{"formula": "chalcostibite CuSbS2", "sg": "Pnma", "case": "-2.4% uniaxial strain along [010], other dimensions held", "xc": "DFT-HSE06", "lowest zone-center optical phonon frequency (negative if imaginary) [1/cm]": 33.68}
{"formula": "cubic Sc₄Cu₃Ru", "sg": "Im3̄m", "xc": "DFT-PBEsol", "electronic density of states near the Fermi level (within about 0.4 eV) [states/eV per atom]": 0.699, "G_VRH [GPa]": 46.90, "Hill Young's modulus EH [GPa]": 123.5, "highest Γ-point phonon frequency of the simulation cell [1/cm]": 251.2, "energy relative to the composition-weighted average of ScRu and ScCu in their Pm3̄m forms [meV per atom]": -21.39, "Poisson's ratio from the Hill-averaged bulk and shear moduli": 0.317}